Calculated properties

* rhombohedral Cd1 Ni1 O2 (#166): BLYP largest local magnetic moment (spin contribution) 1.511 μ_B
* orthorhombic Co1 Cu3 (#65), +1.5% equibiaxial strain in (001): DFT-PBE largest local magnetic moment (spin contribution) 1.419 μ_B
* YFe3Al9 (C2/m): DFT-PBE largest local magnetic moment (spin contribution) 1.470 μ_B
* monoclinic F9 Fe2 Na1 Sn1 (#15): PBE+U largest local magnetic moment (spin contribution) 4.410 μ_B